Crystal	Space group	Case	Method	Remark	Result
single Cu adatom at a B-type step on Cu(111)	-	-	RPBE	-	adsorption energy difference between the foot of the step and the terrace (step minus terrace, negative if the step is favored) -0.507 eV
gaseous Mo(C2H4)⁺	-	sextet, cation of: (ethylene)molybdenum	ωB97M-V//ωB97X-D3(BJ)	-	electronic energy difference E(quartet) − E(sextet) 0.53 eV
hydroxylated (-111) surface of monoclinic HfO2 with 2.3 terminal and 2.3 bridging OH groups per nm²	-	surface O atom (bonded to 3 Hf, and to Hf of the adsorbate; 1.5 Å below the adsorbate-free surface's top heavy atom) beside the adsorbed product of the step O-H* + O-Hf(NEt2)3* → (O)2Hf(NEt2)2* + HNEt2 (earlier: Hf(NEt2)4 binds at O-H and loses NEt2 as HNEt2), surface coverage 0.76 nm⁻²	r²SCAN ΔSCF on r²SCAN+rVV10 geometries	its lab check passed, but had no case like this; the product may have lower forms	oxygen 1s ionisation energy referred to the adsorbate-free surface's vacuum level after calibration against a single measured line 535.37 eV; O 1s CLS relative to the substrate component 0.16 eV; initial-state contribution to the substrate-referenced oxygen 1s binding-energy shift 0.15 eV; final-state (screening) contribution to the O 1s binding energy shift from the substrate line 0.01 eV
amorphous SiO2 with 4.1 OH/nm²	-	reaction C4H12NSi* + H2O → C4H13NOSi + H* at a full inhibitor layer of bis(dimethylamino)dimethylsilane (bound by SiMe2(NMe2)2 + H* → SiC4H12N* + C2H7N; 2.1 per nm²), in-plane cell area 1.45 nm²	r²SCAN+rVV10	one patch of a glass that a learned potential made; the slab has a lower form	Si–O separation at the saddle point for the bond that forms 1.89 angstrom; H–O separation at the saddle point for the bond that forms 1.75 angstrom; O–H separation at the saddle point for the bond that breaks 0.98 angstrom; Si–O separation at the saddle point for the bond that breaks 2.11 angstrom; lower bound on the imaginary frequency of the transition state 126 cm^-1; zero-point energy difference between the transition state and the separated reactants 0.12 eV
the reaction AlCl4* → AlCl3* + Cl* on Al-terminated γ-TiAl(110)	-	-	harmonic transition-state theory on optB88-vdW//rev-vdW-DF2	the same calculation in rev-vdW-DF2 missed its lab check on barriers	decadic logarithm of the forward rate coefficient in s⁻¹ at 200 °C 12.2; decadic logarithm of the forward rate coefficient in s⁻¹ at 300 °C 12.2; decadic logarithm of the forward rate coefficient in s⁻¹ at 400 °C 12.3; log10 of the reverse reaction rate per site in s⁻¹ at unit coverages and 300 °C 9.3
α-Al2O3	R-3c	C on Al's site next to interstitial H, charge -1, spin 1/2, about C1 symmetry, nucleus: Al with 6 O at 1.77 to 2.04 Å, 2.79 Å from the atom with the most spin	HSE06	this charge is never the stable one; the isotropic part lacks core polarization	a_iso(²⁷Al) 26.9 MHz; axial part b of the aluminum-27 hyperfine interaction (A∥ = A_iso + 2b) 2.09 MHz
tetragonal P42/nmc ZrO2 with Ce substituting 12.5% of the cations	-	on a (001) polar-phase template at 0% epitaxial strain, in its own energetically favored orientation, one Zr28Ce4O64 quasirandom configuration	r²SCAN+rVV10	-	effective coordination number of Ce 7.4; mean bond distance of Ce to its bonded neighbours 2.296 angstrom; effective coordination number of Zr 6.4; mean bond distance of Zr to its bonded neighbours 2.154 angstrom; effective coordination number of O 3.2; mean bond distance of O to its bonded neighbours 2.169 angstrom
single Cu atom on unsupported 1H-phase MoTe2 monolayer with one substitutional O at an upper-face Te site	-	adsorbed from above	r²SCAN+rVV10	-	net Bader charge of Cu 0.38 e; Hirshfeld spin moment of Cu 0.15 μB; N↑ − N↓ 1 μB; minimum Cu–O distance 1.98 angstrom; minimum Cu–Te distance 2.55 angstrom; minimum Cu–Mo distance 2.61 angstrom